compound; space group; system; functional; thermopower S with 1e+18 carriers/cm³ at 900 K [uV/K]; thermopower S with 1e+19 carriers/cm³ at 900 K [uV/K]; thermopower S with 1e+20 carriers/cm³ at 900 K [uV/K]; thermopower S with 1e+21 carriers/cm³ at 900 K [uV/K]
HoRbS2; R-3m, No. 166; p-type transport; r2SCAN+SOC; 712; 514; 321; 158
TaO2; Pbca, No. 61; electron carriers; HSE06+SOC; -209; -240; -186; -60